Calculated properties

When the etch step (*Si)GeF3 + *Si-F → *Si + *Si + GeF4(g) (GeF4 leaving, with a neighbour's F; once the site has reacted with 2 F2; Ge in place of the reacting Si atom) on Si(100)-(2×1), with one F on each dimer atom (1.18 nm² cell) is calculated with HSE06-D3(BJ)//r2SCAN+rVV10 with a ωB97M-V cluster correction (remark: r2SCAN+rVV10 missed its lab check on barriers), the kinetic barrier is 2.75 eV, the transition-state energy relative to the adsorbed products is 0.56 eV and the overall energy barrier, desorption included (largest energy rise from any state to any later state) is 2.75 eV. We ran ωB97M-V//r2SCAN+rVV10 with a CCSD(T) cluster correction on the reaction O-AlEt2* + NH3 → O-AlEt(NH2)* + C2H6 (co-reactant's ligand exchange; following O-H* + AlEt3 → O-AlEt2* + C2H6; the grafted Al is bonded to one O and one OH of the surface) on OH-terminated α-cristobalite SiO2(101), 4.9 single SiOH/nm² (1.63 nm² simulation cell) (remark: r2SCAN+rVV10 missed its lab check on barriers) and found that its transition-state energy relative to the adsorbed state is 0.98 eV, its relative energy of the transition state (zero = separated reactants) is -0.03 eV and its energy barrier of the reverse surface reaction, from adsorbed products is 0.75 eV.